First-principles data

amorphous In-Zn-O with In:Zn = 1:2, In atom (bonded to 5 O; 3.42 Å from the defect) at an O vacancy holding one H (charge +1; as H on metal; the missing O was bonded to 1 In and 3 Zn; nearest metals Zn at 1.9 Å, Zn at 1.9 Å, In at 2.4 Å, Zn at 2.8 Å and In at 3.0 Å)
functional: r2SCAN meta-GGA
remark: such values missed their lab check, which had only other elements; a learned potential made the glass; includes a lasting rearrangement of the glass
¹¹⁵In NQCC (C_Q): -280 MHz
electric-field-gradient (EFG) asymmetry η: 0.87

a-In–Ga–Zn–O with cation ratio In:Ga:Zn = 3:1:2, Ga atom (with a share of the trapped electrons; neighbours O at 1.91, 1.91 and 1.93 Å; nearest metal Zn at 2.42 Å; 1.98 Å from the defect) at an O vacancy holding one H (charge -1; as H on metal; the missing O was bonded to 1 In, 1 Ga and 2 Zn; nearest metals Ga at 2.0 Å, Zn at 2.1 Å, Zn at 2.1 Å, In at 2.5 Å and Ga at 3.3 Å)
functional: HSE06 on r2SCAN geometries
remark: such values missed their lab check; a learned potential made the glass; it may ionize in a larger cell; metals trap two of the electrons, and in HSE06 such forms are almost never as stable as charge +1; the sign means little, as η is near 1
nuclear quadrupole coupling constant C_Q of ⁷¹Ga: -18.1 MHz
electric-field-gradient (EFG) asymmetry η: 0.85

diamond (110) (H-terminated apart from the reacting site), reaction NH3(g) → NH2* + H* (dissociative adsorption) at two bonded surface atoms (bare C and bare C), surface cell area 1.07 nm²
functional: HSE06-D3(BJ)//r2SCAN+rVV10
remark: r2SCAN+rVV10 missed its lab check on barriers
activation barrier relative to the adsorbed state: 1.16 eV
relative energy of the transition state (zero = separated reactants): 0.92 eV
ΔE‡_rev: 3.06 eV

aqueous complexation reaction [Ce(H<sub>2</sub>O)<sub>8</sub>]³⁺ + NO<sub>2</sub>⁻ = [Ce(NO<sub>2</sub>)(H<sub>2</sub>O)<sub>7</sub>]²⁺ + H<sub>2</sub>O, ligand, in any protonation state: nitrite
functional: r2SCAN-D4/SMD//B3LYP-D4 with 12 explicit outer waters
remark: the same calculation in ωB97M-V/SMD missed its lab check; the method's mean absolute error on like measurements is 2.9 log units; Ce's f orbital was held fixed, which can move it by several kJ/mol
common logarithm of the equilibrium binding constant at 25 °C: 4.8

α-cristobalite SiO<sub>2</sub>(101) with 4.9 Q³ silanols/nm², O atom (in C4H10GaO3; bonded to 2 O) of the adsorbed product of the step O-GaEt2* + O3 → O-GaEt(OOOEt)* (earlier: GaEt3 binds at O-H and loses Et as C2H6), adsorbed at an areal density of 0.61/nm²
functional: r2SCAN ΔSCF on r2SCAN+rVV10 geometries
remark: its lab check passed, but had no case like this; the product may have lower forms
O 1s BE shift from the substrate line (initial-state part only): 2.41 eV

α-Al<sub>2</sub>O<sub>3</sub>, fluorine substituting for oxygen complexed with germanium substituting for aluminum, most stable configuration of each charge state
functional: HSE06 hybrid DFT
remark: the pair may not be bound; not checked against measurements
relaxation volume in charge state +2 with the Fermi level at the valence band maximum: 4.6 Å3
relaxation volume in charge state +2 with the Fermi level at the conduction band minimum: 21.0 Å3
slope of defect formation energy vs. (001) biaxial tensile strain, charge state +2, Fermi level at VBM: 49 meV/%
minimum ∂E<sub>form</sub>/∂ε over orientations, uniaxial tension along [100] with lateral relaxation, charge state +2, Fermi level at E<sub>v</sub>: -16 meV/%
formation energy change per unit tensile strain under [100] uniaxial stress, highest value over orientations, q = +2, E<sub>F</sub> at the valence band maximum: 40 meV/%

amorphous Ga-Zn-O with Ga:Zn = 5:1, H atom (neighbours Ga at 1.55 Å (which has 3 O), Zn at 1.93 Å (4 O), Zn at 2.15 Å (4 O); nearest O at 2.33 and 2.37 Å) at an O vacancy with one H 3.9 Å away (charge -1; as H on metal; the missing O was bonded to 2 Ga and 2 Zn; the metals nearest to the vacant site are Ga at 1.4 Å, Ga at 1.7 Å, Ga at 2.1 Å, Ga at 3.0 Å and Ga at 3.6 Å)
functional: HSE06 on r2SCAN geometries
remark: such values missed their lab check, which had only other elements; a learned potential made the glass; metals trap two of the electrons
nuclear quadrupole coupling constant C_Q of ²H: 0.085 MHz
electric-field-gradient (EFG) asymmetry η: 0.26

Si<sub>0.5</sub>Ge<sub>0.5</sub>(100)-(2 × 1) with singly H-capped dimer atoms and 1.6 × 10¹⁴ cm⁻² of added O, recoil ejection of SiHO from the surface, outward-normal kick to the whole SiHO group incl. shared ligands, 2 Si-Ge and 1 O-Si bonds to the surface, Si 1.36 Å below the highest atom, 1.22 nm² cell, 0 K, one trajectory, 10.34 eV recoil
functional: r2SCAN molecular dynamics
perpendicular kinetic energy E<sub>⊥</sub> of SiHO at 93.61 fs: 1.35 eV
perpendicular kinetic energy E<sub>⊥</sub> of SiHO at 115.81 fs: 1.11 eV

cubic magnesium oxide (MgO) (space group Fm-3m), cobalt substituting for magnesium, net spin moment: 0 μB for charge +1, 1 μB for charge 0, metastable defect configuration for charge 0
functional: HISS
remark: the spin is unsure; a lower electronic state was found
configuration coordinate displacement ΔQ for the +1/0 transition: 1.50 amu^½ Å
maximum ionic displacement between the +1 and 0 charge states: 0.16 Å

a-In–Ga–Zn–O with cation ratio In:Ga:Zn = 3:2:1, O atom (bonded to 2 In and 1 Zn; to 2 In, 1 Ga and 1 Zn without the defect; 3.72 Å from the defect) at an O vacancy (charge +2; the missing O was bonded to 2 In, 1 Ga and 1 Zn; nearest metals Ga at 2.0 Å, In at 2.1 Å, Zn at 2.2 Å, In at 2.2 Å and In at 3.4 Å)
functional: HSE06 on r2SCAN geometries
remark: such values missed their lab check; a learned potential made the glass
¹⁷O quadrupolar coupling constant C_Q: 3.45 MHz

amorphous Ga-Zn-O with Ga:Zn = 2:1, Zn atom (bonded to 4 O; 3.40 Å from the defect) at an O vacancy holding two H (charge +2; as one H on metal and a hydroxyl; the missing O was bonded to 2 Ga and 1 Zn; nearest metals Ga at 1.7 Å, Zn at 2.0 Å, Ga at 2.5 Å, Zn at 2.9 Å and Ga at 3.1 Å)
functional: r2SCAN meta-GGA
remark: such values missed their lab check; a learned potential made the glass; includes a lasting rearrangement of the glass
⁶⁷Zn NMR quadrupolar coupling parameter C_Q: -21.3 MHz
electric-field-gradient (EFG) asymmetry η: 0.46

amorphous In-Ga-Zn oxide (In:Ga:Zn = 2:1:3), Zn atom (bonded to 4 O at 1.90 to 2.05 Å), defect-free, quenched sample 6
functional: r2SCAN meta-GGA
remark: such values missed their lab check; a learned potential made the glass
⁶⁷Zn NMR quadrupolar coupling parameter C_Q: -20.5 MHz
electric-field-gradient (EFG) asymmetry η: 0.48